r2SCAN gives substitutional osmium (Os_Ir) in iridium in Fm3̄m a relaxation volume in a 216-site supercell of -0.2 Å3, a shortest defect–Ir distance of 2.70 angstrom and a Bader charge on the Os point-defect atom of 0.35 e. transition-state theory on ωB97M(2)//PBE0-D3(BJ) predicts that the gas-phase reaction Zr(NMe2)3(OEt) → ZrH(NMe2)3 + MeCHO (remark: not checked against measurements; the saddle lies below the separated products) has a log10 of the HPL rate constant k∞ in s⁻¹ at 200 °C of -10.6, a log10 of the HPL rate constant k∞ in s⁻¹ at 300 °C of -6.4 and a log10 of the HPL rate constant k∞ in s⁻¹ at 400 °C of -3.5. B3LYP-D4/C-PCM gives the first intermediate in the aqueous cleavage of the B-O bond of B(OH)2-OB(OH)2 (a cluster model of B2O3) by HF with H3O⁺ (3 further explicit waters, etchant at 1 mol/L, its parts already together, associative path; at this point: adduct) a r(B–O_leaving) of 1.428 angstrom, a new B–F bond length of 1.410 angstrom and a new bond–leaving group bond angle of 113 deg. PBE0-D3(BJ)//ωB97X-D3(BJ) predicts that the gas-phase dissociative ionization e⁻ + N2 → N⁺ + N + 2 e⁻ (parent molecule: nitrogen) has a thermochemical reaction threshold ΔE(0 K) of 24.30 eV. CCSD(T)//ωB97X-D3(BJ) predicts that the dissociative attachment process e + SnF₂Br → Br + SnF₂⁻ in the gas phase (remark: not checked against measurements) has a thermochemical reaction threshold ΔE(0 K) of -0.06 eV. PBEsol predicts that cobalt in P6₃/mmc ([21̄1̄0] tensile test at a constant confining pressure of 4 GPa, other stresses relaxed, stress and strain measured from the hydrostatically compressed state) (remark: not checked against measurements; the functionals may not fail in the same way) has an ideal strength in tension (first peak of the true stress vs. strain curve) of 14.3 GPa and an ε_eng at peak tensile stress of 8.4 %. r2SCAN predicts that hydrogen interstitial defect in a-Ga-Zn-O, Ga/Zn = 1/2 (Zn–H–Zn bridge in charge state -1, bonds of 1.64 and 1.96 Å, min. H···O separation 2.79 Å) (remark: a learned potential made the glass; this method's wavenumbers just missed their lab check) has a highest harmonic wavenumber of H of 1510 cm⁻¹ and a Bader atomic charge of H of -0.45 e. scalar-relativistic r²SCAN predicts that an isolated pair of neutral Kr and Pb atoms (lowest electronic state found) has a HOMO energy at 0.8 Å of -3.34 eV, a HOMO energy at 0.9 Å of -3.27 eV, a HOMO energy at 1 Å of -3.34 eV, a HOMO energy at 1.1 Å of -3.44 eV, a HOMO energy at 1.2 Å of -3.52 eV and a HOMO energy at 1.3 Å of -3.56 eV.